Compound, Symmetry, Method, Crystal density [g/cm^3], Signed distance to the hull of all other phases (positive above) [meV/atom], Crystal binding energy relative to isolated atoms [eV/atom], DOS(E_F) [per eV per atom]
Fe12Pd4N3, Im-3m, r²SCAN, 8.51, 30, 4.67, 0.54